First-principles data

Formula & Symmetry & System & Functional & Calculated minimum vertical band gap [eV] \\
\hline
Ga3AlPAs3 & Pmm2 & +0.75% uniaxial strain along [010] & LDA & 0.927 \\